Computed values

* SrZnSi (space group P63/mmc), Ge substituting for Si, 1 in 8: AM05 (remark: doubtful: it includes the strain energy of another functional's geometry) ΔE<sub>sub</sub> -0.28 eV
* Co5 Fe2 Ni4 Pt1 (space group P-1): MACE-MPA-0 (machine-learned potential) alloy formation enthalpy from the P-1 parent compounds FePt<sub>3</sub>Ni<sub>2</sub> and FeCo<sub>3</sub>Ni<sub>2</sub> -3.935 meV/atom
* Al8 Pd1 Ti2 (space group P4/mmm), Hf<sub>Ti</sub> defect, 1 out of 8: DFT (r2SCAN) cell parameter a 4.084 Å, unit cell dimension c 10.62 Å, ⟨d⟩ from the doped site to its 12 NNs 2.865 Å, volume change per atom 0.734 %
* Ga4 S1 Se3 (space group C2/m), free-standing 2D crystal, number of layers: 3: r2SCAN+D3(BJ) mean nearest-neighbour (NN) spacing 2.406 Å, thickness t measured between outermost atomic centres 20.79 Å, mean layer spacing 8.001 Å
* Y2PtTe, (11-20) film, about 10 Å thick (on the ordered crystal's own axes): DFT-PBEsol DOS near E<sub>F</sub> (about ±0.2 eV) 0.561 states/eV per atom
* In3 Ni1 Sn2 Y3 (space group P-62m): DFT-PBEsol (remark: without LO-TO splitting) highest-frequency Γ mode without LO–TO splitting 184 cm^-1
* Ir1 K2 O4 (space group C2/m), (001) slab, t<sub>film</sub> = 5.8 Å: hybrid DFT (HSE06) (remark: doubtful: it includes the strain energy of another functional's geometry) surface energy 0.36 J/m²
* S8 Ta1 V2 W1 (space group Pmm2), Sb<sub>V</sub> defect (site 1 of 2), 1 out of 4: DFT (LDA) DOS near E<sub>F</sub> (about ±0.4 eV) 0.540 states/eV per atom, largest local magnetic moment (spin contribution) 0.000 μ_B